Computed values

[a collision-limit estimate on ωB97M-V//PBE0-D3(BJ)] gas-phase reaction Pt(CO)3(NMe3) → Pt(CO)2(NMe3) + CO (remark: not checked against measurements): log10 of the upper limit to the high-pressure-limit rate constant (s⁻¹) at 200 °C = 12.0
[a collision-limit estimate on PBE0-D3(BJ)] gas-phase reaction Ti(C5Me5)(NEtMe)3 → Ti(C5Me5)(NEtMe)2 + NEtMe (remark: not checked against measurements): log10 of the upper limit to the high-pressure-limit rate constant (s⁻¹) at 200 °C = -5.0, log10 of the upper limit to the high-pressure-limit rate constant (s⁻¹) at 300 °C = -0.4, log10 of the upper limit to the high-pressure-limit rate constant (s⁻¹) at 400 °C = 2.8
[a collision-limit estimate on CCSD(T)//PBE0-D3(BJ)] gas-phase reaction InCl3(py) → InCl3 + pyridine, py: pyridine (remark: not checked against measurements): log10 of the upper limit to the high-pressure-limit rate constant (s⁻¹) at 200 °C = 2.6, log10 of the upper limit to the high-pressure-limit rate constant (s⁻¹) at 300 °C = 5.3, log10 of the upper limit to the high-pressure-limit rate constant (s⁻¹) at 400 °C = 7.2
[a collision-limit estimate on ωB97M-V//PBE0-D3(BJ)] the gas-phase reaction Mo(C2Me2)(CO)5 → Mo(C2Me2)(CO)4 + CO, C2Me2: 2-butyne (remark: not checked against measurements): log10 of the upper limit to the high-pressure-limit rate constant (s⁻¹) at 200 °C = 8.4, log10 of the upper limit to the high-pressure-limit rate constant (s⁻¹) at 300 °C = 10.0, log10 of the upper limit to the high-pressure-limit rate constant (s⁻¹) at 400 °C = 11.1
[a collision-limit estimate on r2SCAN-D4//PBE0-D3(BJ)] gas-phase reaction AlH3(OMe2) → AlH3 + Me2O (remark: not checked against measurements): log10 of the upper limit to the high-pressure-limit rate constant (s⁻¹) at 200 °C = 5.8, log10 of the upper limit to the high-pressure-limit rate constant (s⁻¹) at 300 °C = 7.7, log10 of the upper limit to the high-pressure-limit rate constant (s⁻¹) at 400 °C = 9.0
[a collision-limit estimate on CCSD(T)//PBE0-D3(BJ)] gas-phase reaction TaCl4(SMe) → TaCl4 + SMe (remark: not checked against measurements): log10 of the upper limit to the high-pressure-limit rate constant (s⁻¹) at 200 °C = -10.5, log10 of the upper limit to the high-pressure-limit rate constant (s⁻¹) at 300 °C = -5.4, log10 of the upper limit to the high-pressure-limit rate constant (s⁻¹) at 400 °C = -1.9
[a collision-limit estimate on r2SCAN-D4//PBE0-D3(BJ)] the gas-phase reaction CuCp(PF3) → CuCp + PF3 (remark: not checked against measurements): log10 of the upper limit to the high-pressure-limit rate constant (s⁻¹) at 200 °C = -6.7, log10 of the upper limit to the high-pressure-limit rate constant (s⁻¹) at 300 °C = -2.2, log10 of the upper limit to the high-pressure-limit rate constant (s⁻¹) at 400 °C = 1.0
[a collision-limit estimate on PBE0-D3(BJ)] gas-phase reaction [LiMe]2 → 2 LiMe (remark: not checked against measurements): log10 of the upper limit to the high-pressure-limit rate constant (s⁻¹) at 200 °C = -4.6, log10 of the upper limit to the high-pressure-limit rate constant (s⁻¹) at 300 °C = -0.9, log10 of the upper limit to the high-pressure-limit rate constant (s⁻¹) at 400 °C = 1.7
[a collision-limit estimate on ωB97M(2)//PBE0-D3(BJ)] the gas-phase reaction ZnCl(iPr-amd) → ZnCl + iPr-amd, iPr-amd: N,N'-diisopropylacetamidinato (remark: not checked against measurements): log10 of the upper limit to the high-pressure-limit rate constant (s⁻¹) at 200 °C = -22.9, log10 of the upper limit to the high-pressure-limit rate constant (s⁻¹) at 300 °C = -15.6, log10 of the upper limit to the high-pressure-limit rate constant (s⁻¹) at 400 °C = -10.4
[a collision-limit estimate on CCSD(T)//PBE0-D3(BJ)] gas-phase reaction Ti(NMe2)3(SMe) → Ti(NMe2)3 + SMe (remark: not checked against measurements): log10 of the upper limit to the high-pressure-limit rate constant (s⁻¹) at 200 °C = -19.3, log10 of the upper limit to the high-pressure-limit rate constant (s⁻¹) at 300 °C = -12.7, log10 of the upper limit to the high-pressure-limit rate constant (s⁻¹) at 400 °C = -8.1
[a collision-limit estimate on PBE0-D3(BJ)] gas-phase reaction IrCp(C4H6) → Ir(C4H6) + Cp, C4H6: butadiene (remark: not checked against measurements): log10 of the upper limit to the high-pressure-limit rate constant (s⁻¹) at 200 °C = -36.3, log10 of the upper limit to the high-pressure-limit rate constant (s⁻¹) at 300 °C = -26.3, log10 of the upper limit to the high-pressure-limit rate constant (s⁻¹) at 400 °C = -19.3
[a collision-limit estimate on CCSD(T)//PBE0-D3(BJ)] gas-phase reaction AlEt → Al + Et (remark: not checked against measurements): log10 of the upper limit to the high-pressure-limit rate constant (s⁻¹) at 200 °C = -12.8, log10 of the upper limit to the high-pressure-limit rate constant (s⁻¹) at 300 °C = -7.6, log10 of the upper limit to the high-pressure-limit rate constant (s⁻¹) at 400 °C = -4.0
[a collision-limit estimate on PBE0-D3(BJ)] gas-phase reaction Te(nPr)Cl → TeCl + nPr (remark: not checked against measurements; spin-orbit coupling is treated only roughly): log10 of the upper limit to the high-pressure-limit rate constant (s⁻¹) at 200 °C = -4.9, log10 of the upper limit to the high-pressure-limit rate constant (s⁻¹) at 300 °C = -0.8, log10 of the upper limit to the high-pressure-limit rate constant (s⁻¹) at 400 °C = 2.1
[a collision-limit estimate on r2SCAN-D4//PBE0-D3(BJ)] gas-phase reaction Te(OH) → Te + OH (remark: not checked against measurements; spin-orbit coupling is treated only roughly): log10 of the upper limit to the high-pressure-limit rate constant (s⁻¹) at 200 °C = -11.9, log10 of the upper limit to the high-pressure-limit rate constant (s⁻¹) at 300 °C = -7.1, log10 of the upper limit to the high-pressure-limit rate constant (s⁻¹) at 400 °C = -3.8
[a collision-limit estimate on ωB97M(2)//PBE0-D3(BJ)] gas-phase reaction Sn(CF3)4 → Sn(CF3)3 + CF3 (remark: not checked against measurements): log10 of the upper limit to the high-pressure-limit rate constant (s⁻¹) at 200 °C = -8.6, log10 of the upper limit to the high-pressure-limit rate constant (s⁻¹) at 300 °C = -3.6, log10 of the upper limit to the high-pressure-limit rate constant (s⁻¹) at 400 °C = -0.1
[a collision-limit estimate on CCSD(T)//PBE0-D3(BJ)] gas-phase reaction SiH2(PH3) → SiH2 + PH3 (remark: not checked against measurements): log10 of the upper limit to the high-pressure-limit rate constant (s⁻¹) at 200 °C = 6.7, log10 of the upper limit to the high-pressure-limit rate constant (s⁻¹) at 300 °C = 8.4, log10 of the upper limit to the high-pressure-limit rate constant (s⁻¹) at 400 °C = 9.6
[a collision-limit estimate on ωB97M-V//PBE0-D3(BJ)] gas-phase reaction GaEt3(NHMe2) → GaEt3 + HNMe2 (remark: not checked against measurements): log10 of the upper limit to the high-pressure-limit rate constant (s⁻¹) at 200 °C = 9.3, log10 of the upper limit to the high-pressure-limit rate constant (s⁻¹) at 300 °C = 10.9, log10 of the upper limit to the high-pressure-limit rate constant (s⁻¹) at 400 °C = 12.0
[a collision-limit estimate on ωB97M(2)//PBE0-D3(BJ)] the gas-phase reaction SiCp(OMe)3 → SiCp(OMe)2 + OMe (remark: not checked against measurements): log10 of the upper limit to the high-pressure-limit rate constant (s⁻¹) at 200 °C = -36.8, log10 of the upper limit to the high-pressure-limit rate constant (s⁻¹) at 300 °C = -27.0, log10 of the upper limit to the high-pressure-limit rate constant (s⁻¹) at 400 °C = -20.0
[a collision-limit estimate on CCSD(T)//PBE0-D3(BJ)] gas-phase reaction Ni(CO)3(NMe3) → Ni(CO)2(NMe3) + CO (remark: not checked against measurements; the program warned about an electronic state): log10 of the upper limit to the high-pressure-limit rate constant (s⁻¹) at 200 °C = 5.6, log10 of the upper limit to the high-pressure-limit rate constant (s⁻¹) at 300 °C = 7.9, log10 of the upper limit to the high-pressure-limit rate constant (s⁻¹) at 400 °C = 9.5
[a collision-limit estimate on r2SCAN-D4//PBE0-D3(BJ)] gas-phase reaction Zn(GeH3)Cl → ZnCl + GeH3 (remark: not checked against measurements): log10 of the upper limit to the high-pressure-limit rate constant (s⁻¹) at 200 °C = -12.9, log10 of the upper limit to the high-pressure-limit rate constant (s⁻¹) at 300 °C = -7.6, log10 of the upper limit to the high-pressure-limit rate constant (s⁻¹) at 400 °C = -3.8
[a collision-limit estimate on PBE0-D3(BJ)] gas-phase reaction IrH(PF3)4 → IrH(PF3)3 + PF3 (remark: not checked against measurements): log10 of the upper limit to the high-pressure-limit rate constant (s⁻¹) at 200 °C = 0.9, log10 of the upper limit to the high-pressure-limit rate constant (s⁻¹) at 300 °C = 4.3, log10 of the upper limit to the high-pressure-limit rate constant (s⁻¹) at 400 °C = 6.7
[a collision-limit estimate on CCSD(T)//PBE0-D3(BJ)] gas-phase reaction BiBr2 → BiBr + Br (remark: not checked against measurements; spin-orbit coupling is treated only roughly): log10 of the upper limit to the high-pressure-limit rate constant (s⁻¹) at 200 °C = -7.4, log10 of the upper limit to the high-pressure-limit rate constant (s⁻¹) at 300 °C = -3.5, log10 of the upper limit to the high-pressure-limit rate constant (s⁻¹) at 400 °C = -0.8
[a collision-limit estimate on CCSD(T)//PBE0-D3(BJ)] gas-phase reaction GaCl3(OMe2) → GaCl3 + Me2O (remark: not checked against measurements): log10 of the upper limit to the high-pressure-limit rate constant (s⁻¹) at 200 °C = 6.1, log10 of the upper limit to the high-pressure-limit rate constant (s⁻¹) at 300 °C = 8.1, log10 of the upper limit to the high-pressure-limit rate constant (s⁻¹) at 400 °C = 9.5
[a collision-limit estimate on r2SCAN-D4//PBE0-D3(BJ)] gas-phase reaction Cu(hfac)2(NHMe2) → Cu(hfac)2 + HNMe2, hfac: hexafluoroacetylacetonato (remark: not checked against measurements): log10 of the upper limit to the high-pressure-limit rate constant (s⁻¹) at 200 °C = 9.3, log10 of the upper limit to the high-pressure-limit rate constant (s⁻¹) at 300 °C = 10.9, log10 of the upper limit to the high-pressure-limit rate constant (s⁻¹) at 400 °C = 12.0
[a collision-limit estimate on ωB97M(2)//PBE0-D3(BJ)] gas-phase reaction Ru(PhEt)(cod) → Ru(cod) + PhEt, PhEt: ethylbenzene, cod: 1,5-cyclooctadiene (remark: not checked against measurements; far from the other functionals): log10 of the upper limit to the high-pressure-limit rate constant (s⁻¹) at 200 °C = -13.6, log10 of the upper limit to the high-pressure-limit rate constant (s⁻¹) at 300 °C = -7.7, log10 of the upper limit to the high-pressure-limit rate constant (s⁻¹) at 400 °C = -3.6
[a collision-limit estimate on PBE0-D3(BJ)] the gas-phase reaction MoCl5(NH2Me) → MoCl5 + MeNH2 (remark: not checked against measurements): log10 of the upper limit to the high-pressure-limit rate constant (s⁻¹) at 200 °C = 5.6, log10 of the upper limit to the high-pressure-limit rate constant (s⁻¹) at 300 °C = 7.8, log10 of the upper limit to the high-pressure-limit rate constant (s⁻¹) at 400 °C = 9.4
[a collision-limit estimate on PBE0-D3(BJ)] gas-phase reaction V(tBu)4 → V(tBu)3 + tBu (remark: not checked against measurements): log10 of the upper limit to the high-pressure-limit rate constant (s⁻¹) at 200 °C = 7.8, log10 of the upper limit to the high-pressure-limit rate constant (s⁻¹) at 300 °C = 10.1, log10 of the upper limit to the high-pressure-limit rate constant (s⁻¹) at 400 °C = 11.7
[a collision-limit estimate on r2SCAN-D4//PBE0-D3(BJ)] gas-phase reaction Ba(NEtMe)2 → Ba(NEtMe) + NEtMe (remark: not checked against measurements): log10 of the upper limit to the high-pressure-limit rate constant (s⁻¹) at 200 °C = -7.6, log10 of the upper limit to the high-pressure-limit rate constant (s⁻¹) at 300 °C = -2.9, log10 of the upper limit to the high-pressure-limit rate constant (s⁻¹) at 400 °C = 0.5
[a collision-limit estimate on CCSD(T)//PBE0-D3(BJ)] gas-phase reaction CrF3 → CrF2 + F (remark: not checked against measurements): log10 of the upper limit to the high-pressure-limit rate constant (s⁻¹) at 200 °C = -32.4, log10 of the upper limit to the high-pressure-limit rate constant (s⁻¹) at 300 °C = -23.8, log10 of the upper limit to the high-pressure-limit rate constant (s⁻¹) at 400 °C = -17.7
[a collision-limit estimate on CCSD(T)//PBE0-D3(BJ)] gas-phase reaction SiCl(OH)3 → Si(OH)3 + Cl (remark: not checked against measurements): log10 of the upper limit to the high-pressure-limit rate constant (s⁻¹) at 200 °C = -37.0, log10 of the upper limit to the high-pressure-limit rate constant (s⁻¹) at 300 °C = -27.6, log10 of the upper limit to the high-pressure-limit rate constant (s⁻¹) at 400 °C = -20.9
[a collision-limit estimate on PBE0-D3(BJ)] gas-phase reaction BF3(NH3) → BF3 + NH3 (remark: not checked against measurements): log10 of the upper limit to the high-pressure-limit rate constant (s⁻¹) at 200 °C = 7.9, log10 of the upper limit to the high-pressure-limit rate constant (s⁻¹) at 300 °C = 9.5, log10 of the upper limit to the high-pressure-limit rate constant (s⁻¹) at 400 °C = 10.7
[a collision-limit estimate on CCSD(T)//PBE0-D3(BJ)] gas-phase reaction PH2F → PH2 + F (remark: not checked against measurements): log10 of the upper limit to the high-pressure-limit rate constant (s⁻¹) at 200 °C = -33.7, log10 of the upper limit to the high-pressure-limit rate constant (s⁻¹) at 300 °C = -24.9, log10 of the upper limit to the high-pressure-limit rate constant (s⁻¹) at 400 °C = -18.7